{"compound": "the aqueous cleavage of the Si-O bond of Si(OH)F2-OSi(OH)3 (a cluster model of SiO2) by H2F3⁻", "system": "3 further explicit waters, etchant at 1 mol/L, associative path", "method": "ωB97M-V/SMD//B3LYP-D4", "remark": "this method missed its lab check", "relative Gibbs energy of the pre-reactive complex (25 °C, separated reactants as zero) [kJ/mol]": -5.9, "free energy of the Si–F bond-forming transition state TS1 relative to the isolated reactants at 25 °C [kJ/mol]": 16.0, "ΔG(INT1, adduct) at 25 °C relative to separated reactants [kJ/mol]": -10.6, "G(TS2) − G(separated reactants) for H transfer at 25 °C [kJ/mol]": 0.1, "G(INT2, adduct) − G(separated reactants) at 25 °C [kJ/mol]": -15.6, "Gibbs free energy of TS3 (Si–F bond formation with H transfer) relative to the separated reactants at 25 °C [kJ/mol]": 12.2}
{"compound": "the aqueous oxidation of the Si-Si bond of Si(OH)3-Si(SiH3)2GeH3 (a cluster model of SiGe) by HO2⁻", "system": "3 further explicit waters, etchant at 1 mol/L, multistep oxidation", "method": "ωB97M-V/C-PCM//B3LYP-D4", "remark": "this method missed its lab check", "relative Gibbs energy of the pre-reactive complex (25 °C, separated reactants as zero) [kJ/mol]": -16.2, "free energy of the Si–O bond-forming transition state TS1 relative to the isolated reactants at 25 °C [kJ/mol]": 15.2, "ΔG of the adduct intermediate with respect to the separate reactants at 25 °C [kJ/mol]": -9.9, "ΔG(isolated reactants → TS2) at 25 °C (Si-O formation, Si-Si and O-O cleavage and 2 H transfers in TS2) [kJ/mol]": 19.9, "ΔG of the product complex vs. separated reactants (25 °C) [kJ/mol]": -528.9}
{"compound": "Si-H bond breaking by aqueous NH2O⁻ etchant on silicon (SiH2(SiH3)-H cluster model)", "system": "3 further explicit waters, etchant at 1 mol/L, associative path", "method": "r²SCAN-D4/SMD//B3LYP-D4", "remark": "this method missed its lab check", "relative Gibbs energy of the pre-reactive complex (25 °C, separated reactants as zero) [kJ/mol]": 20.4, "free energy of the Si–O bond-forming transition state TS1 relative to the isolated reactants at 25 °C [kJ/mol]": 31.8, "ΔG of the adduct intermediate with respect to the separate reactants at 25 °C [kJ/mol]": 9.0, "free energy of the second transition state (Si–H bond breaking and hydrogen transfer) with respect to the isolated reactants at 25 °C [kJ/mol]": 57.4, "ΔG of the product complex vs. separated reactants (25 °C) [kJ/mol]": -51.7}
{"compound": "aqueous cleavage of the Ge-Ge bond of Ge(GeH3)2(OH)-GeH3 (a cluster model of germanium) by acid hydrolysis with H3O⁺", "system": "3 further explicit waters, etchant at 1 mol/L, direct path with no adduct", "method": "r²SCAN-D4/SMD//B3LYP-D4", "remark": "this method missed its lab check; probably too high, as the hydronium must stay beside the bond", "relative Gibbs energy of the pre-reactive complex (25 °C, separated reactants as zero) [kJ/mol]": 14.9, "ΔGTS (relative to separated reactants, Ge-O formation, Ge-Ge cleavage, H transfer, T = 25 °C) [kJ/mol]": 162.1, "ΔG of the product complex vs. separated reactants (25 °C) [kJ/mol]": 25.6}
{"compound": "aqueous cleavage of the Ge-Si bond of Ge(OH)-Si at a corner of a ten-atom cage cut from silicon and capped with H, as on a (111) face, with Si elsewhere (a cluster model of SiGe) by water", "system": "3 further explicit waters, in pure water, direct path with no adduct", "method": "ωB97M-V/SMD//B3LYP-D4", "remark": "this method missed its lab check", "relative Gibbs energy of the pre-reactive complex (25 °C, separated reactants as zero) [kJ/mol]": 13.6, "ΔG(separated reactants → TS, 25 °C) for concerted Ge–O formation, Ge–Si cleavage and H transfer [kJ/mol]": 150.5, "ΔG of the product complex vs. separated reactants (25 °C) [kJ/mol]": 16.2}
{"compound": "HF-assisted hydrolysis of the Si–Cl bond in Si(OH)3-Cl in aqueous solution", "system": "3 further explicit waters, etchant at 1 mol/L, direct path with no adduct", "method": "LC-ωPBE-D3(BJ)/SMD//B3LYP-D4", "remark": "this method missed its lab check", "relative Gibbs energy of the pre-reactive complex (25 °C, separated reactants as zero) [kJ/mol]": 23.0}
{"compound": "the aqueous cleavage of the Zr-O bond of Zr(OH)3-OZr(OH)3 (a cluster model of ZrO2) by H2O2 (keeping its O-O bond)", "system": "3 further explicit waters, etchant at 1 mol/L, a path on which the metal first binds the new group", "method": "r²SCAN-D4/SMD//B3LYP-D4", "remark": "this method missed its lab check; includes the metal's uptake of water; the metal may hold too few waters; forms with a further bridge, which can be much lower, were left out", "relative Gibbs energy of the pre-reactive complex (25 °C, separated reactants as zero) [kJ/mol]": -64.1, "free energy of the Zr–O bond-forming transition state TS1 relative to the isolated reactants at 25 °C [kJ/mol]": -53.2, "Gibbs energy change at 25 °C from the separated reactants to the first intermediate (bond uncleaved, metal bearing a new group other than water) [kJ/mol]": -72.4, "G(TS2) − G(separated reactants) for H transfer at 25 °C [kJ/mol]": -77.0, "free energy of intermediate 2, with the bond unbroken and a new non-aqua ligand on the metal centre, relative to the isolated reactants at 25 °C [kJ/mol]": -106.1, "Gibbs energy of the third transition state relative to the separated reactants (Zr-O forms, Zr-O breaks and H transfer, 25 °C) [kJ/mol]": -57.5}
{"compound": "hydrolytic cleavage of the B–N bond of the BN cluster B(NH2)2-NHB(NH2)2 in aqueous solution, aided by H3PO4", "system": "3 further explicit waters, etchant at 1 mol/L, associative path", "method": "r²SCAN-D4/SMD//B3LYP-D4", "remark": "this method missed its lab check", "relative Gibbs energy of the pre-reactive complex (25 °C, separated reactants as zero) [kJ/mol]": -10.4, "relative Gibbs energy of TS1 (B-O bond forming and H transfer, 25 °C, separated reactants taken as zero) [kJ/mol]": 16.7, "ΔG(INT1, adduct) at 25 °C relative to separated reactants [kJ/mol]": -29.2, "G(TS2) − G(separated reactants) for H transfer at 25 °C [kJ/mol]": -31.2, "G(INT2, adduct) − G(separated reactants) at 25 °C [kJ/mol]": -62.7, "free energy of the H-transfer transition state TS3 relative to the isolated reactants at 25 °C [kJ/mol]": -56.9}
{"compound": "aqueous cleavage of the Si-H bond of Si-H on the dimer of a nine-atom cage cut from Si(100) and capped with H (a cluster model of silicon) by HF with H3O⁺", "system": "3 further explicit waters, etchant at 1 mol/L, its parts already together, direct path with no adduct", "method": "ωB97M-V/SMD//B3LYP-D4", "remark": "this method missed its lab check", "relative Gibbs energy of the pre-reactive complex (25 °C, separated reactants as zero) [kJ/mol]": 28.2, "Gibbs energy of activation Δ‡G from separated reactants (silicon–fluorine bond formation, silicon–hydrogen bond cleavage and hydrogen transfer, T = 25 °C) [kJ/mol]": 137.6}
{"compound": "HCl-induced splitting of In(OH)2(H2O)-OIn(OH)2(H2O) (In2O3 model cluster) at its In–O bond under aqueous conditions", "system": "3 further explicit waters, etchant at 1 mol/L, its parts already together, a path on which the metal first binds the new group", "method": "ωB97M-V/SMD//B3LYP-D4", "remark": "this method missed its lab check; includes the metal's uptake of water; the metal may hold too few waters; forms with a further bridge, which can be much lower, were left out", "relative Gibbs energy of the pre-reactive complex (25 °C, separated reactants as zero) [kJ/mol]": -110.5, "free energy of the In–Cl bond-forming transition state TS1 relative to the isolated reactants at 25 °C [kJ/mol]": -92.0, "ΔG(separated reactants → intermediate) at 25 °C, with the bond still intact and a new ligand other than water on the metal [kJ/mol]": -124.2, "Gibbs free energy of TS2 (In–O bond cleavage) relative to the separated reactants at 25 °C [kJ/mol]": -89.7, "ΔG of the product complex vs. separated reactants (25 °C) [kJ/mol]": -97.8}
{"compound": "the aqueous cleavage of the Ge-Ge bond of GeH(OH)2-GeH3 (a cluster model of germanium) by HF2⁻ with NH4⁺", "system": "3 further explicit waters, etchant at 1 mol/L, its parts already together, associative path", "method": "ωB97M-V/SMD//B3LYP-D4", "remark": "this method missed its lab check", "relative Gibbs energy of the pre-reactive complex (25 °C, separated reactants as zero) [kJ/mol]": 18.3, "free energy of the Ge–F bond-forming transition state TS1 relative to the isolated reactants at 25 °C [kJ/mol]": 44.2, "ΔG(INT1, adduct) at 25 °C relative to separated reactants [kJ/mol]": 39.6, "free energy of the Ge–Ge cleavage transition state TS2 at 25 °C relative to the reactants at infinite separation [kJ/mol]": 132.7, "ΔG of the second intermediate vs. separated reactants (bond broken, new group bound to the center, 25 °C) [kJ/mol]": 124.9, "free energy of the H-transfer transition state TS3 relative to the isolated reactants at 25 °C [kJ/mol]": 126.2}
{"compound": "aqueous-phase scission of the silicon–oxygen bond in Si(OH)F2-OSiH3 (a molecular model for SiO2) by the OH⁻ ion", "system": "no further explicit waters, etchant at 1 mol/L, associative path", "method": "DLPNO-CCSD(T)/CBS//B3LYP-D4 plus ωB97M-V/SMD solvation", "remark": "this method missed its lab check; with so few waters the separated reactants lie too high, so the etchant seems too reactive", "relative Gibbs energy of the pre-reactive complex (25 °C, separated reactants as zero) [kJ/mol]": -83.6, "relative Gibbs energy of TS1 (Si-O bond forming and H transfer, 25 °C, separated reactants taken as zero) [kJ/mol]": -7.7, "ΔG of the adduct intermediate with respect to the separate reactants at 25 °C [kJ/mol]": -107.1, "Gibbs free energy of TS2 (Si–O bond cleavage) relative to the separated reactants at 25 °C [kJ/mol]": -39.8, "ΔG of the product complex vs. separated reactants (25 °C) [kJ/mol]": -72.1}
{"compound": "aqueous oxidation of the Si-P bond of SiH2(OH)-PH2 (a cluster model of phosphorus-doped silicon) by H2O2 with HF", "system": "3 further explicit waters, etchant at 1 mol/L, its parts already together, multistep oxidation", "method": "r²SCAN-D4/SMD//B3LYP-D4", "remark": "this method missed its lab check", "relative Gibbs energy of the pre-reactive complex (25 °C, separated reactants as zero) [kJ/mol]": 16.8, "ΔG‡(TS1) relative to separated reactants (Si–O formation + 2 H transfers, 25 °C) [kJ/mol]": 39.1, "ΔG of the adduct intermediate with respect to the separate reactants at 25 °C [kJ/mol]": 44.7, "relative Gibbs energy of transition state 2 (separated reactants = 0), P–O formation with Si–P and O–O cleavage and 3 H transfers, 25 °C [kJ/mol]": 48.8, "ΔG of the product complex vs. separated reactants (25 °C) [kJ/mol]": -420.6}
{"compound": "Ge–H bond of the SiGe model cluster GeH2(SiH3)–H oxidized by aqueous H2O2 in the presence of NH3", "system": "3 further explicit waters, etchant at 1 mol/L, its parts already together, one-step oxidation", "method": "r²SCAN-D4/SMD//B3LYP-D4", "remark": "this method missed its lab check", "relative Gibbs energy of the pre-reactive complex (25 °C, separated reactants as zero) [kJ/mol]": 27.8, "Gibbs energy of the transition state relative to the separated reactants (Ge-O forms, H-O forms, Ge-H breaks, O-O breaks and H transfer, 25 °C) [kJ/mol]": 96.7, "ΔG of the product complex vs. separated reactants (25 °C) [kJ/mol]": -327.8}
{"compound": "the aqueous oxidation of the Ge-Ge bond of Ge(GeH3)3-GeH3 (a cluster model of germanium) by H2O2 with NH3", "system": "3 further explicit waters, etchant at 1 mol/L, its parts already together, one-step oxidation", "method": "PBE0-D3(BJ)/SMD//B3LYP-D4", "remark": "this method missed its lab check", "relative Gibbs energy of the pre-reactive complex (25 °C, separated reactants as zero) [kJ/mol]": 23.5, "transition-state Gibbs free energy relative to separated reactants, formation of 2 Ge-O bonds with Ge-Ge and O-O cleavage and H transfer at 25 °C [kJ/mol]": 124.8, "ΔG of the product complex vs. separated reactants (25 °C) [kJ/mol]": -297.0}
{"compound": "aqueous oxidation of the Si-Sb bond of Si(OH)3-SbH2 (a cluster model of antimony-doped silicon) by H2O2", "system": "3 further explicit waters, etchant at 1 mol/L, multistep oxidation", "method": "ωB97M-V/C-PCM//B3LYP-D4", "remark": "this method missed its lab check", "relative Gibbs energy of the pre-reactive complex (25 °C, separated reactants as zero) [kJ/mol]": 19.0, "ΔG of the adduct intermediate with respect to the separate reactants at 25 °C [kJ/mol]": 71.8, "ΔG(TS2) vs. separated reactants (Sb–O forming, Si–Sb and O–O breaking, H transfer, 25 °C) [kJ/mol]": 97.8, "ΔG of the product complex vs. separated reactants (25 °C) [kJ/mol]": -413.4}
{"compound": "aqueous-phase oxidation of the Si-Si bond of SiF3-Si(GeH3)3 (SiGe cluster model) by HO2⁻", "system": "3 further explicit waters, etchant at 1 mol/L, multistep oxidation", "method": "ωB97M-V/SMD//B3LYP-D4", "remark": "this method missed its lab check", "relative Gibbs energy of the pre-reactive complex (25 °C, separated reactants as zero) [kJ/mol]": 16.7, "ΔG of the adduct intermediate with respect to the separate reactants at 25 °C [kJ/mol]": -55.2, "Gibbs free energy change from the separate reactants to transition state 2 (Si–O bond formation, Si–Si and O–O bond rupture, H transfer) at 25 °C [kJ/mol]": -16.9, "ΔG of the product complex vs. separated reactants (25 °C) [kJ/mol]": -578.3}
{"compound": "water-induced Sn–N bond breaking at an oxidized tin nitride surface under aqueous conditions (cluster model: Sn(OH)3-NHSn(OH)3)", "system": "3 further explicit waters, in pure water, hydrolysis", "method": "r²SCAN-D4/SMD//B3LYP-D4", "remark": "this method missed its lab check; includes the metal's uptake of water; the metal may hold too few waters; forms with a further bridge, which can be much lower, were left out", "relative Gibbs energy of the pre-reactive complex (25 °C, separated reactants as zero) [kJ/mol]": -125.5, "ΔG of the product complex vs. separated reactants (25 °C) [kJ/mol]": -133.4}
{"compound": "aqueous cleavage of the Si-Sb bond of SiH2(OH)-SbH2 (a cluster model of antimony-doped silicon) by water (helped by NH3)", "system": "3 further explicit waters, etchant at 1 mol/L, associative path", "method": "LC-ωPBE-D3(BJ)/SMD//B3LYP-D4", "remark": "this method missed its lab check", "relative Gibbs energy of the pre-reactive complex (25 °C, separated reactants as zero) [kJ/mol]": 14.1, "relative Gibbs energy of TS1 (Si-O bond forming and H transfer, 25 °C, separated reactants taken as zero) [kJ/mol]": 42.8, "ΔG(INT1, adduct) at 25 °C relative to separated reactants [kJ/mol]": 36.6, "Gibbs free energy of TS2 (Si–Sb bond cleavage) relative to the separated reactants at 25 °C [kJ/mol]": 56.4, "ΔG of the second intermediate vs. separated reactants (bond broken, new group bound to the center, 25 °C) [kJ/mol]": -3.0, "free energy of the H-transfer transition state TS3 relative to the isolated reactants at 25 °C [kJ/mol]": 20.3}
{"compound": "the aqueous cleavage of the Si-O bond of SiF3-OSiH3 (a cluster model of SiO2) by HF2⁻", "system": "6 further explicit waters, etchant at 1 mol/L, associative path", "method": "ωB97M-V/SMD//B3LYP-D4", "remark": "this method missed its lab check", "relative Gibbs energy of the pre-reactive complex (25 °C, separated reactants as zero) [kJ/mol]": 21.8, "relative Gibbs energy of TS1 (Si-F bond forming and H transfer, 25 °C, separated reactants taken as zero) [kJ/mol]": 29.4, "ΔG(INT1, adduct) at 25 °C relative to separated reactants [kJ/mol]": -22.9, "Gibbs free energy of TS2 (Si–F bond formation with H transfer) relative to the separated reactants at 25 °C [kJ/mol]": -4.4, "G(INT2, adduct) − G(separated reactants) at 25 °C [kJ/mol]": -34.6, "G(INT3, adduct) − G(separated reactants) at 25 °C [kJ/mol]": -43.5}
{"compound": "aqueous oxidation of the Si-As bond of SiF3-AsH2 (a cluster model of arsenic-doped silicon) by H2O2", "system": "3 further explicit waters, etchant at 1 mol/L, multistep oxidation", "method": "PBE0-D3(BJ)/SMD//B3LYP-D4", "remark": "this method missed its lab check", "relative Gibbs energy of the pre-reactive complex (25 °C, separated reactants as zero) [kJ/mol]": 36.7, "relative Gibbs energy of TS1 (Si-O bond forming and H transfer, 25 °C, separated reactants taken as zero) [kJ/mol]": 38.1, "ΔG of the adduct intermediate with respect to the separate reactants at 25 °C [kJ/mol]": 31.9, "ΔG(TS2) vs. separated reactants (As–O forming, Si–As and O–O breaking, H transfer, 25 °C) [kJ/mol]": 56.0, "ΔG of the product complex vs. separated reactants (25 °C) [kJ/mol]": -363.7}
{"compound": "aqueous-phase scission of the Si-N linkage of the cluster Si(NHSiH3)2(OH)-NHSiH3 (model for Si3N4) by HO2⁻, keeping the anion's O-O bond unbroken", "system": "3 further explicit waters, etchant at 1 mol/L, associative path", "method": "ωB97M-V/SMD//B3LYP-D4", "remark": "this method missed its lab check", "relative Gibbs energy of the pre-reactive complex (25 °C, separated reactants as zero) [kJ/mol]": -7.6, "free energy of the Si–O bond-forming transition state TS1 relative to the isolated reactants at 25 °C [kJ/mol]": 33.1, "ΔG(INT1, adduct) at 25 °C relative to separated reactants [kJ/mol]": 18.5, "G(TS2) − G(separated reactants) for H transfer at 25 °C [kJ/mol]": 46.6, "G(INT2, adduct) − G(separated reactants) at 25 °C [kJ/mol]": 34.6, "G(INT3, adduct) − G(separated reactants) at 25 °C [kJ/mol]": 33.0}
{"compound": "Ge-Ge scission by OH⁻(aq) (Ge model cluster: GeH2(GeH3)-GeH3)", "system": "no further explicit waters, etchant at 1 mol/L, associative path", "method": "ωB97M-V/C-PCM//B3LYP-D4", "remark": "this method missed its lab check; with so few waters the separated reactants lie too high, so the etchant seems too reactive", "relative Gibbs energy of the pre-reactive complex (25 °C, separated reactants as zero) [kJ/mol]": 20.6, "free energy of the Ge–O bond-forming transition state TS1 relative to the isolated reactants at 25 °C [kJ/mol]": 15.4, "ΔG(INT1, adduct) at 25 °C relative to separated reactants [kJ/mol]": 4.6, "free energy of the Ge–Ge cleavage transition state TS2 at 25 °C relative to the reactants at infinite separation [kJ/mol]": 31.9, "ΔG of the second intermediate vs. separated reactants (bond broken, new group bound to the center, 25 °C) [kJ/mol]": -7.5, "free energy of the H-transfer transition state TS3 relative to the isolated reactants at 25 °C [kJ/mol]": 43.2}
{"compound": "Si–Ge bond cleavage in SiH2(OH)-GeH3 (SiGe cluster model) by HF2⁻ and NH4⁺ in aqueous solution", "system": "3 further explicit waters, etchant at 1 mol/L, its parts already together, associative path", "method": "ωB97M-V/C-PCM//B3LYP-D4", "remark": "this method missed its lab check", "relative Gibbs energy of the pre-reactive complex (25 °C, separated reactants as zero) [kJ/mol]": 24.9, "ΔG‡(TS1) relative to separated reactants (Si–F formation + 2 H transfers, 25 °C) [kJ/mol]": 65.3, "ΔG(INT1, adduct) at 25 °C relative to separated reactants [kJ/mol]": 37.8, "Gibbs free energy of TS2 (Si–Ge bond cleavage) relative to the separated reactants at 25 °C [kJ/mol]": 48.6, "ΔG of the second intermediate vs. separated reactants (bond broken, new group bound to the center, 25 °C) [kJ/mol]": 37.7, "ΔG(TS3, 3 H transfers) vs. separated reactants at 25 °C [kJ/mol]": 44.3}